With r2SCAN, we obtain for orthorhombic CuYSrSe$_3$ (Cmcm, orthorhombic) a hole mass (harmonic mean over directions) of 0.528 m_e.
Calculations on Mg5AsP7 (Cm) with r2SCAN+D4 yield a hole mass (harmonic mean over directions) of 0.485 m_e.
With PBEsol, we obtain for monoclinic SnCd$_2$K$_2$Te$_4$ (C2/m, monoclinic) (remark: doubtful) a hole mass (harmonic mean over directions) of 0.531 m_e.
With PBEsol, we obtain for cubic MgSiF$_6$ (magnesium fluosilicate) (Fm$\bar{3}$m, cubic) (remark: doubtful) a hole mass (harmonic mean over directions) of 2.788 m_e.